According to r2SCAN+rVV10, As substituting for Sb in Ca2MnSbO6 (space group #12) (1/4 substitution) (remark: not the ground state) has a net magnetic moment of the simulation cell (spin only) of 16 μB and a highest spin magnetic moment among all atomic sites of 3.411 μB.